Computed values

Calculations on the reaction Sc(Me-amd)Cp2* → Sc(CH3NC(CH3)NCH2)Cp2* + H* on Al/Sc-terminated Al3Sc(111) precovered with 2.0 Me-amd per nm² (2.03 nm² cell, Me-amd: N,N'-dimethylacetamidinate) with RPBE//rev-vdW-DF2 (remark: it binds differently on the clean surface) yield an energy of the transition state less that on the clean surface, both relative to the gas of 0.44 eV. With rev-vdW-DF2, we obtain for the reaction Ru(Me-amd)2(CO)2* → Ru(CH3NC(CH3)NCH2)(Me-amd)(CO)2* + H* on Ru(0001) precovered with 15.7 Zn per nm² (1.59 nm² cell, Me-amd: N,N'-dimethylacetamidinate) (remark: this method missed its lab check on clean surfaces' barriers; the clean surface was searched harder than the layer; it binds differently on the clean surface) an energy of the transition state less that on the clean surface, both relative to the gas of 5.02 eV. With rev-vdW-DF2, we obtain for the reaction Rh(CH2CHCHCH2)(Cp)* → Rh(Cp)* + CH2CHCHCH2* on Rh(111) precovered with 5.7 NH per nm² (supercell area of 1.57 nm²) (remark: this method missed its lab check on clean surfaces' barriers; the barrier may be too high, as the path starts above the reactants' lowest state; the saddle has no imaginary mode on a rigid slab; DFT didn't follow the whole path; the clean surface's value is doubtful) an energy of the transition state less that on the clean surface, both relative to the gas of 2.10 eV. With RPBE//rev-vdW-DF2, we obtain for the surface step Si3H8* + Cl* → SiH3SiH2SiH2* + HCl* on the Si-terminated TaSi2(10-12) surface carrying 7.9 preadsorbed Cl per nm² (supercell area of 1.53 nm²) (remark: the layer has a lower arrangement that the search missed; the barrier may be too high, as the path starts above the reactants' lowest state; the surface itself rearranges; the layer rearranges into a higher form than its reference, and a lower one may exist; may include a further rebuilding of the surface; the clean surface was searched harder than the layer; it binds differently on the clean surface; the clean surface's value is doubtful) an energy of the transition state less that on the clean surface, both relative to the gas of 3.36 eV. Calculations on the dissociation of adsorbed (CH3)2NNH2 into adsorbed CH3N(CH2)NH2 and H on F-precovered Mo(110) (10.7 F atoms per nm²) (supercell area of 1.12 nm²) with r2SCAN+rVV10//rev-vdW-DF2 (remark: the same calculation in rev-vdW-DF2 missed its lab check on clean surfaces' barriers; the layer has a lower arrangement that the search missed; the barrier may be too high, as the path starts above the reactants' lowest state; the layer rearranges into a higher form than its reference, and a lower one may exist) yield an energy of the transition state less that on the clean surface, both relative to the gas of 0.11 eV. Calculations on the reaction Ir(MeCp)(cod)* → Ir(cyclo[CCH2CH2CHCHCH2CH2CH])(MeCp)* + H* on Ir(211) precovered with 1.1 (MeCp) per nm² (1.82 nm² cell, cod: 1,5-cyclooctadiene) with r2SCAN+rVV10//rev-vdW-DF2 (remark: the same calculation in rev-vdW-DF2 missed its lab check on clean surfaces' barriers; it binds differently on the clean surface) yield an energy of the transition state less that on the clean surface, both relative to the gas of 0.55 eV. With RPBE//rev-vdW-DF2, we obtain for the reaction Ni(EtCp)2* → Ni(EtCp)* + (EtCp)* on Ni/Si-terminated NiSi(111) precovered with 2.6 Si per nm² (supercell area of 1.54 nm²) (remark: DFT didn't follow the whole path; the clean surface's value is doubtful) an energy of the transition state less that on the clean surface, both relative to the gas of 0.54 eV. Calculations on the reaction SiH2Cl2* → SiH2Cl* + Cl* on Co/Si-terminated CoSi(100) precovered with 1.9 (EtCp) per nm² (1.56 nm² cell) with RPBE//rev-vdW-DF2 (remark: the barrier may be too high, as the path starts above the reactants' lowest state; the clean surface's value is doubtful; the clean surface's cell may differ in width) yield an energy of the transition state less that on the clean surface, both relative to the gas of 0.31 eV. With optB88-vdW//rev-vdW-DF2, we obtain for Nb(CH3)3Cl2* + Si* → Nb(CH3)3Cl* + SiCl* at the Si-terminated (10-12) facet of NbSi2 with 13.7 Si per nm² already preadsorbed (supercell area of 1.53 nm²) (remark: the same calculation in rev-vdW-DF2 missed its lab check on clean surfaces' barriers; the layer has a lower arrangement that the search missed; the surface itself rearranges) an energy of the transition state less that on the clean surface, both relative to the gas of 1.07 eV. With r2SCAN+rVV10//rev-vdW-DF2, we obtain for the elementary step SiH3N(CH3)2* → SiH2N(CH3)2* + H* on the Si termination of Mo3Si(110) at 8.9 nm⁻² Cl precoverage (supercell area of 1.35 nm²) (remark: the same calculation in rev-vdW-DF2 missed its lab check on clean surfaces' barriers; the layer rearranges into a higher form than its reference, and a lower one may exist; it binds differently on the clean surface) an energy of the transition state less that on the clean surface, both relative to the gas of 3.47 eV.